First-principles data

With r²SCAN on r²SCAN+rVV10 geometries, we obtain for one N2 molecule in porous organosilicate glass (SiCOH) with two methyl groups to three Si (modelled as Si27C18O45H54) (at one cell's bottleneck, centred 2.87 Å from the nearest atom of the undisturbed glass, closest contact N to H 2.90 Å) (remark: not checked against measurements; the glass is a bond-switching model; a lower path may be missing; the top is approximate, as no saddle converged) a permeation barrier (highest point on the lowest-barrier path through the glass, relative to the free gas) of -0.02 eV and a migration energy Em (deepest site to the peak of the lowest-barrier path across the glass) of 0.02 eV.